DFT results

Crystal; Theory; Result
tetragonal HfO2 (100) on a BaMg2P2 (10-11) substrate; r2SCAN+rVV10 with HSE06 band edges; "VBO (film − the substrate) -3.41 eV; CBO (film − the substrate) 1.14 eV"
PbTe (100) on a Li2CN2 (101) substrate; r2SCAN+rVV10 with HSE06 band edges; VBO (film − the substrate) 1.17 eV
Al6Ge5 (10-11) on a RuP2 (010) substrate; r2SCAN+rVV10 with HSE06 band edges; "VBO (film − the substrate) 0.85 eV; CBO (film − the substrate) 0.61 eV"
CdO (100) on a Li2PdO2 (001) substrate; r2SCAN+rVV10 with HSE06 band edges; "VBO (film − the substrate) -0.18 eV; CBO (film − the substrate) -2.55 eV"